ωB97X-D3(BJ) predicts that the insertion reaction ZrF4 + SiF2 → Zr(SiF3)F3 in the gas phase (remark: a species has a lower isomer) has a Zr-F distance (broken bond, in the product) of 3.67 Å, a Zr-F Mayer bond order (broken bond, in the product) of 0.02, a Zr-Si distance (new bond in the product) of 2.75 Å, a Zr-Si Mayer bond order (new bond in the product) of 0.92, a Si-F distance (new bond in the product) of 1.60 Å and a Si-F Mayer bond order (new bond in the product) of 1.14.